Calculated properties

[HISS] hexagonal La2O3 in P-3m1, carbon atom occupying a lanthanum lattice site, total magnetic moment 1 μB for q = -2 and 2 μB for q = -3, metastable configuration at q = -3 (remark: it has rearranged away from the named sites; one charge is never the lowest (negative U); the same atoms are lower as another defect; the host itself traps this carrier about as well; this method missed its lab check): ε(−2/−3) − E_v = 5.58 eV, E_c − ε(−2/−3) = 0.31 eV
[harmonic transition-state theory on optB88-vdW//rev-vdW-DF2] c-[C(CH)CCCHCH(O)]* + O* → c-[C(CH)CCCCH(O)]* + OH* on Ir(100) (remark: the same calculation in rev-vdW-DF2 missed its lab check on barriers): log10 of the forward rate constant in site⁻¹ s⁻¹ at 200 °C and unit coverages = -2.7, log10 of the forward rate constant in site⁻¹ s⁻¹ at 300 °C and unit coverages = 0.0, log10 of the forward rate constant in site⁻¹ s⁻¹ at 400 °C and unit coverages = 1.9, log10 of the reverse rate coefficient in s⁻¹ per surface site at 300 °C, for unit coverages of the reacting species = 4.0
[r2SCAN+rVV10] vertically stacked bilayer of HfSSe over HfSe2 (HfSSe ordered S-Hf-Se from below) in AbC BcA stacking, stacking written from the bottom layer up, anion sites capitalized, lattice mismatch fully accommodated by strain (remark: not checked against measurements): absolute Γ-point VBM position (referenced to the vacuum above) = -5.897 eV, layer 1 character of the valence-band maximum (bottom layer = 1) = 99 %, layer 2 character of the valence-band maximum (bottom layer = 1) = 1 %, M-point conduction-band minimum (CBM) measured from the upper-surface vacuum level = -5.163 eV, projected weight of the lowest-energy conduction band state on layer 1 from the bottom = 66 %, projected weight of the lowest-energy conduction band state on layer 2 from the bottom = 34 %
[RPBE//rev-vdW-DF2] the reaction SiH3CH3* → SiH2CH3* + H* on Si-terminated CoSi2(111) precovered with 3.6 CO per nm², 1.12 nm² cell (remark: the reactant is unbound in this method, so this means little): barrier height from the adsorbed reactant to the transition state = 0.71 eV
[r²SCAN] GaAs, sodium atom occupying a gallium lattice site, total magnetization (μB): 0 for q = 0, 1 for q = -1 (remark: the spin is unsure; may be a broken-symmetry spin state; other motions may carry the capture; depends on the cell's size; from an extrapolated curve; such barriers missed their lab check, and real ones can be far lower): Marcus electron-capture barrier, q = 0 = 2.25 eV
[HSE] interstitial O near the a-HfO2/a-In2O3 interface, 1.7 Å into the amorphous HfO2 from interface 2, bonded to 2 In + 1 O at charge +2, bonded to 2 Hf + 1 In at charge -2 (remark: one site in one model; shallow levels aren't counted; includes a wider rearrangement of the stack; the defect moves or rebonds away from this site; its depth differs with its charge): lowest-formation-energy charge state with the Fermi level at the valence band edge of amorphous In2O3 = 2 e, stable charge q with the Fermi energy at the amorphous In2O3 conduction-band edge = -2 e
[r2SCAN + a Boltzmann size-effect model] YCoGe2 in Cmcm, (100) top surface, current in that plane and perpendicular to [001], single crystal with fully diffuse surfaces (remark: not checked against measurements; its bulk resistivity comes from a calculation that missed its lab check): thin-film resistivity at 295 K and 5 nm thickness = 109 μΩ-cm, thin-film resistivity at 295 K and 10 nm thickness = 84.0 μΩ-cm, thin-film resistivity at 295 K and 20 nm thickness = 70.3 μΩ-cm
[PBEsol on r2SCAN geometries] Ti5Si3 in P63/mcm, chromium atom occupying a silicon lattice site, chemical-potential range limited by precipitation of the pure elements or by vacancies forming spontaneously, without other compounds as competing phases (remark: not checked against measurements): solution energy of Cr under Ti-rich conditions, relative to bulk Cr = 0.98 eV, solution energy of Cr under Si-rich conditions, relative to bulk Cr = 3.22 eV
[r2SCAN+rVV10] hydroxylated α-Al2O3(0001), with 15.3 bridging OH per nm², band of the antisymmetric Mo-O stretch of O bonded to two Al and Mo (mixed with the skeletal bend at Al bonded to six O; one mode per cell) at the reacting site before the step O-H* + (O)2MoF4* → (O)3MoF3* + HF (earlier: MoF6 binds at O-H and loses F as HF, then the grafted group loses F as HF to another O-H), 1.4 nm² cell (remark: such values missed their lab check in r2SCAN+rVV10; less sure, as it couples to atoms that were held): harmonic frequency = 741 cm-1
[r²SCAN] amorphous In-Ga oxide (In:Ga = 1:2), Ga atom (bonded to 5 O; 2.49 Å from the defect) at interstitial H (charge +1; as a hydroxyl; nearest metals Ga at 2.5 Å, In at 2.6 Å, Ga at 2.6 Å, In at 2.7 Å and In at 2.9 Å) (remark: such values missed their lab check; a learned potential made the glass): ⁷¹Ga quadrupole coupling C_Q (eQV_zz/h) = -13.7 MHz, asymmetry η_Q of the quadrupole coupling tensor = 0.64
[PBE0-D3(BJ) on r2SCAN+rVV10 geometries] SiOₓ (amorphous, x = 1.5, cell formula Si44O66), one He atom (remark: not checked against measurements; the glass is a bond-switching model): 5-cell median of the bottleneck energy on the easiest permeation path through the glass, relative to the permeant in vacuum = 0.18 eV, migration barrier from the lowest-energy site to the highest saddle point on the most favorable path through the glass, median across 5 simulation cells = 0.23 eV
[HSE] interstitial O in amorphous In-Ga-Zn oxide (In:Ga:Zn = 1:3:6), at a site where it rests at charge 0 as a peroxide ion, with O bonded to Zn at 1.96 Å, Zn at 1.98 Å, and O bonded to Zn at 2.01 Å, Zn at 2.07 Å, Fermi level at the conduction band minimum, against ½O2 (remark: a learned potential made the glass; not checked against measurements, and a related check on crystals missed; a single hole may be bound too weakly; one site in one model): formation energy at charge -1 = 0.06 eV
[r²SCAN] amorphous InGaO_x (In/Ga = 3/1), O atom (bonded to 3 In; 1.94 Å from the defect) at interstitial H (charge +1; as a hydroxyl; nearest metals Ga at 2.5 Å, In at 2.6 Å, In at 2.9 Å, In at 3.0 Å and In at 3.1 Å) (remark: such values missed their lab check; a learned potential made the glass): ¹⁷O quadrupole coupling constant (C_Q) = 3.56 MHz, asymmetry η_Q of the quadrupole coupling tensor = 0.25
[LAK on r2SCAN geometries] amorphous GaZnO_x (Ga/Zn = 2/1), Zn atom (bonded to 5 O at 1.95 to 2.36 Å), defect-free, melt-quenched sample 3 (remark: such values missed their lab check; a learned potential made the glass): electric quadrupole interaction constant C_Q(⁶⁷Zn) = -15.3 MHz
[DLPNO-CCSD(T)/CBS//B3LYP-D4 plus ωB97M-V/SMD solvation] Si–Si bond oxidation by H2O2 in the presence of HCl in water (SiH(OH)2-SiH3 cluster model of Si), stepwise oxidation by 1 molar preassociated etchant with 3 added explicit waters (remark: this method missed its lab check): Gibbs energy of activation at 25 °C taken as the largest increase from the reactants or any preceding minimum = 81.5 kJ mol⁻¹, lg(k/s⁻¹) per bond from Eyring theory at 25 °C and c(preassociated etchant) = 1 mol/L = -1.5
[r2SCAN with HSE06 band edges + a polaron self-interaction correction] Al8SbAs7 in F-43m, copper atom occupying an aluminum lattice site, site 16e of an ordered alloy, neighbours 3×As and 1×Sb, ⟨d⟩ = 2.49 Å (remark: less sure for a partly filled d or f shell; this method missed its lab check): ε(−1/−2) − E_v = 1.42 eV, E_c − ε(−1/−2) = 0.23 eV
[DD-PBE0 on HSE06 geometries] beta-Ga2O3 in C2/m, lithium–nitrogen defect pair (Li_Ga–N_O), charge +2, spin 1/2, on the Ga site with 4 O at a mean 1.84 Å and the O site with 3 Ga at a mean 1.87 Å, about C1 symmetry, nucleus: Ga with 3 O at 1.80 to 1.86 Å and 1 N at 2.06 Å, 2.06 Å from the atom with the most spin (remark: the isotropic part lacks core polarization): isotropic hf interaction constant a of ⁶⁹Ga = -2.51 MHz, dipolar hyperfine coupling T(⁶⁹Ga) (A∥ = A_iso + 2T) = 7.54 MHz
[RPBE on r2SCAN geometries] MoP in P-6m2, Ti migration by the interstitial mechanism (remark: not checked against measurements): migration energy in the (001) plane = 0.64 eV, activation energy for migration in three dimensions = 0.67 eV, solution energy at the highest saddle point, relative to bulk Ti = 6.10 eV
[r²SCAN] interstitial W impurity in a-Si:H with hydrogen concentration of 10 at.%, q = 0, average of the lowest-energy sites of the cells (remark: not checked against measurements; a learned potential made the glass): solution energy referenced to bulk W = 0.23 eV, solution energy relative to an isolated W atom = -7.70 eV
[r2SCAN molecular dynamics] BN, primary knock-on nitrogen atom, hexagonal BN structure, atom with 3 B neighbours, 192 atoms at 0 K, lattice from r2SCAN+rVV10, recoil direction [0 -1 1 0.32] (63° from a bond), passing 1.2 Å from the B atom 2.6 Å along the path, one run with a 24.8 eV recoil: potential energy relative to the perfect crystal at 27.12 fs = 19.96 eV, potential energy relative to the perfect crystal at 38.7 fs = 18.60 eV, potential energy relative to the perfect crystal at 58.19 fs = 18.41 eV, potential energy relative to the perfect crystal at 86.5 fs = 17.63 eV, potential energy relative to the perfect crystal at 129.66 fs = 15.58 eV
[HSE06-D3(BJ)//r2SCAN+rVV10 with a ωB97M-V cluster correction] Si(100)-2×1 with the dangling bond of every dimer atom saturated by one Cl, etch step (*Si)2(*SiCl)SiCl + ClF(g) → (*Si)2SiClF + *SiCl2 (ClF breaking the Si-Si dimer bond), 1.18 nm² surface cell (remark: r2SCAN+rVV10 missed its lab check on barriers; a lower path may exist; for an etchant aimed at that atom, though a free one may go elsewhere): forward barrier from the adsorbed state = 0.65 eV, transition-state energy minus the sum of the isolated reactant energies = 0.54 eV, E_a,overall (largest value of later-state energy minus earlier-state energy) = 0.65 eV
[ωB97X-D3(BJ)] gaseous Ru(NH2)2Cl4 (remark: spin-contaminated; a species has a lower, rearranged form): total dipole moment = 0.58 D
[r2SCAN+rVV10 on r2SCAN geometries] pristine MgO(100), recoil ejection of O from the surface, kick 50° from the outward normal at a random open azimuth to the outermost O, which has 5 O-Mg bonds to the surface, 1.41 nm² cell at 0 K (remark: not checked against measurements): ΔE for removal of neutral O to infinity (all atoms frozen) = 9.58 eV
[RPBE on rescaled r2SCAN geometries] single Ar atom inserted into amorphous Ti37Al27C36, mean across simulation boxes, uncorrected for zero-point motion (remark: not checked against measurements; a saddle's energy may be too low, if the glass itself settled; an unconverged hop may be higher; leaves out a cell with no converged saddle; for H in metallic glasses such barriers are mostly above the measured ones; a learned potential made the glass): activation energy for argon permeation per atom, relative to the gas = 6.72 eV
[HSE06 + one-dimensional multiphonon theory] bixbyite In2O3, titanium–vacancy defect pair (Ti_In–V_In), on In bonded to 6 O at 2.18 Å on average and In bonded to 6 O at 2.19 Å on average, magnetization 1 μB per cell at charge -1 and 0 μB per cell at charge -2, not the lowest-energy form at charge -1 (remark: one charge is never the lowest (negative U); the carrier changes its orbital on the way; the host also self-traps holes; from an extrapolated curve; near or past the s-wave limit, so it only shows fast capture; such values missed their lab check badly, and real capture can be far faster): σ_p(T = 300 K) for direct multiphonon capture of a hole at a defect of charge -2 = 6.6e-14 cm², σ_p(T = 150 K) for direct multiphonon capture of a hole at a defect of charge -2 = 7.8e-14 cm², σ_p(T = 450 K) for direct multiphonon capture of a hole at a defect of charge -2 = 6.5e-14 cm², hole trapping coefficient at 300 K via direct multiphonon emission, trap charge state -2 prior to capture = 3.4e-07 cm³/s, E_a(σ_p) near 300 K, q = -2 before capture = 0.00 eV
[r2SCAN with HSE06 band edges] InAlP2 in P-4m2, calcium atom occupying an indium lattice site, growth conditions chosen to minimise the dopant's formation energy, chemical potentials of -2.4 eV (Ca) and -0.52 eV (In) referenced to the elements (remark: not checked against measurements): formation energy at the VBM for charge state 0 = 2.39 eV, formation energy at the VBM for charge state -1 = 2.75 eV, energy of defect formation with the Fermi level at the gap centre = 1.61 eV
[r2SCAN+rVV10] uncovered (111) face of rhodium, Cl atom (bonded to 3 Rh of the surface; one of 2 alike) of reacted WOCl4 (split into Cl2OW (on Rh) and 2 × Cl (on Rh)), 1.01 nm⁻² coverage (remark: other products may be lower): minimum Cl–Rh bond distance to the substrate = 2.38 Å, maximum bond length r_max(Cl–Rh_surf) = 2.47 Å, height along the surface normal, measured from the adsorbate-free slab's topmost heavy atom = 1.9 Å
[r2SCAN+rVV10//rev-vdW-DF2] the reaction CHCHCCHC* → CHCHCCH* + C* on Mo/Si-terminated tetragonal MoSi2(110) (remark: not checked against measurements): ΔE of reaction with adsorbates at infinite separation = -0.17 eV
[r2SCAN+rVV10] SiO2(101) (α-cristobalite, 4.9 single silanols/nm²), band of the O-H stretch of hydrogen-bonded OH bonded to Si (one mode per cell) at the reacting site before the step O-MoOCl3* + H → O-MoOCl2* + HCl (earlier: MoOCl4 binds at O-H and loses Cl as HCl), cell area 1.6 nm² (remark: such values missed their lab check in r2SCAN+rVV10): harmonic frequency = 3671 cm-1, vibrational wavenumber in the harmonic approximation with hydrogen exchanged for deuterium = 2674 cm-1
[LAK on r2SCAN geometries] amorphous In-Ga oxide (In:Ga = 1:1), Ga atom (bonded to 4 O; to 5 O without the defect; 2.39 Å from the defect) at an O vacancy (charge 0; the missing O was bonded to 3 Ga; nearest metals Ga at 1.5 Å, Ga at 1.6 Å, Ga at 2.4 Å, In at 3.4 Å and Ga at 3.4 Å) (remark: such values missed their lab check; a learned potential made the glass): ⁷¹Ga quadrupole coupling C_Q (eQV_zz/h) = 18.4 MHz
[r²SCAN] CuZn in Pm-3m, under (110)[1-11] shear, all other stress components relaxed (remark: not checked against measurements; so low a stress is rough, and there may be a later peak): engineering shear strain at peak shear stress = 5.2 %
[HSE06 on r2SCAN geometries] amorphous InZnO_x (In/Zn = 2/1), In atom (bonded to 5 O; 3.29 Å from the defect) at interstitial H (charge -1; as H on metal; nearest metals Zn at 1.6 Å, Zn at 2.4 Å, In at 2.7 Å, In at 3.3 Å and In at 3.4 Å) (remark: such values missed their lab check, which had only other elements; a learned potential made the glass; usually not the lowest form at this charge): quadrupole coupling constant C_Q of ¹¹⁵In = 210 MHz